Calculated properties

silver monochloride (R3m, rhombohedral), Se atom occupying a Cl lattice site (SeCl) (site 2 of 4), site fraction 1/16; AM05 (remark: doubtful: it includes the strain energy of another functional's geometry); substitution energy: 1.47 eV
Si₃Ge₂Sn (Cm, monoclinic), Bi atom occupying a Sn lattice site (BiSn) (next to 4 Ge), site fraction 1/6; MS-PBEl (remark: doubtful: it includes the strain energy of another functional's geometry); substitution energy: 0.98 eV
Ni₄AuAl₃ (P4/mmm, tetragonal), In atom occupying an Al lattice site (InAl) (site 1 of 3), site fraction 1/12; PET-OMat-S (machine-learned potential); substitution energy: 1.77 eV
La₂ScPt₂ (P4/mbm, tetragonal), Zn atom occupying a Pt lattice site (ZnPt), site fraction 1/12; HSE; substitution energy: 2.16 eV
SrLa₂Sn₂ (P4/mbm, tetragonal), In atom occupying a Sn lattice site (InSn), site fraction 1/12; GGA-PBEsol; substitution energy: 0.71 eV
Sc5Si2Sb (Fmmm), Hf substituting for Sc (9-fold site), 1 in 20; HSE; substitution energy: 0.37 eV
K₃GeSe₃ (C2/m, monoclinic), Pb atom occupying a Ge lattice site (PbGe), site fraction 1/4; r2SCAN+rVV10; substitution energy: 0.85 eV
V₃Ga₂N (P4₁32, cubic), B atom occupying a N lattice site (B_N), site fraction 1/4; GGA-PBEsol; substitution energy: 1.86 eV
Ga₄NAs₃ (Amm2, orthorhombic), Zn atom occupying a Ga lattice site (ZnGa) (next to 2 N), site fraction 1/16; r2SCAN+SOC (remark: doubtful: it includes the strain energy of another functional's geometry); substitution energy: 0.04 eV
Nb₂Fe₃Co (P6₃/mmc, hexagonal), Al atom occupying a Fe lattice site (AlFe), site fraction 1/18; r²SCAN; substitution energy: -0.99 eV
SrZn11 (I41/amd), Ga substituting for Zn (site 3 of 3), 1 in 22; r²SCAN; substitution energy: 0.15 eV
YAl₃C₃ (P6₃/mmc, hexagonal), In atom occupying an Al lattice site (InAl) (3-fold site), site fraction 1/18; MACE-MPA-0+D3(BJ) (machine-learned potential); substitution energy: 2.97 eV
Cs₂Ba₃Cu₂Sb₂S₁₀ (P1̄, triclinic), Sn atom occupying a Sb lattice site (SnSb), site fraction 1/4; r²SCAN; substitution energy: 0.29 eV
Hf₂Ge (I4/mcm, tetragonal), Sb atom occupying a Ge lattice site (SbGe), site fraction 1/8; PET-OMAD-S (machine-learned potential); substitution energy: 0.85 eV
orthorhombic copper germanium selenide (Imm2, orthorhombic), Sn atom occupying a Se lattice site (SnSe) (next to 2 Cu and 2 Ge), site fraction 1/15; BEEF-vdW (remark: doubtful: it includes the strain energy of another functional's geometry); substitution energy: 0.73 eV
CdIn2O4 (I41/amd), Pd substituting for In, 1 in 8; GGA-PBEsol (remark: doubtful); substitution energy: 3.46 eV
CaTiN₂ (Pmmn, orthorhombic), Se atom occupying a N lattice site (SeN) (6-fold site), site fraction 1/16; r2SCAN+D3(BJ); substitution energy: 0.61 eV
strontium molybdate(VI) (P2₁/c, monoclinic), vanadium atom occupying a Mo lattice site, site fraction 1/4; r²SCAN; substitution energy: 1.02 eV
NbVP (P31m, trigonal), W atom occupying a vanadium lattice site (W_V), site fraction 1/9; r2SCAN+rVV10; substitution energy: 1.09 eV
FeIr₄ (C2/m, monoclinic), Zn atom occupying a Fe lattice site (ZnFe), site fraction 1/6; MACE-MPA-0 (machine-learned potential); substitution energy: 0.22 eV
Mo₃S₃I (R3̄, rhombohedral), Te atom occupying an I lattice site (TeI), site fraction 1/4; PET-MAD-S 1.6 (machine-learned potential); substitution energy: 0.57 eV
Ag₂FeSnS₄ (Fmm2, orthorhombic), Al atom occupying a Sn lattice site (AlSn), site fraction 1/4; r²SCAN (remark: doubtful: it includes the strain energy of another functional's geometry); substitution energy: -1.90 eV
GaAl4P4As (I-4), Sb substituting for P, 1 in 16; PET-OMat-S (machine-learned potential); substitution energy: 1.25 eV
fluorite-type AuIn₂, Y atom occupying an In lattice site (YIn), site fraction 1/16; WC (remark: doubtful: it includes the strain energy of another functional's geometry); substitution energy: -1.10 eV
Ni₂CuIn₂ (P3̄m1, trigonal), Co atom occupying a Cu lattice site (CoCu), site fraction 1/6; HSE; substitution energy: -0.24 eV
Cd₅HgS₄Te₂ (P1, triclinic), As atom occupying a S lattice site (AsS) (site 3 of 4), site fraction 1/16; HSE; substitution energy: 2.19 eV
NbMnFeAl (F-43m), V substituting for Nb, 1 in 8; MACE-MPA-0 (machine-learned potential); substitution energy: 0.02 eV
La₅Ni₂Sb (Fmmm, orthorhombic), Sn atom occupying a Sb lattice site (SnSb), site fraction 1/4; r²SCAN; substitution energy: 0.80 eV
Cd2ZnSSe2 (Pm), Te substituting for Se (site 3 of 4), 1 in 8; GGA-PBEsol; substitution energy: 0.61 eV
Zr₃C₂Sn (P6₃/mmc, hexagonal), Sc atom occupying a Zr lattice site (ScZr) (3-fold site), site fraction 1/18; optB88-vdW (remark: doubtful: it includes the strain energy of another functional's geometry); substitution energy: -0.05 eV
Hf₂ZrTiSe₈ (C2/m, monoclinic), Bi atom occupying a Hf lattice site (BiHf), site fraction 1/8; HSE06+D3(BJ) (remark: doubtful: it includes the strain energy of another functional's geometry); substitution energy: 4.39 eV
Ca3Sb2S4Te2 (R-3m), P substituting for S (next to 3 Ca and 3 Sb), 1 in 16; BEEF-vdW; substitution energy: 2.06 eV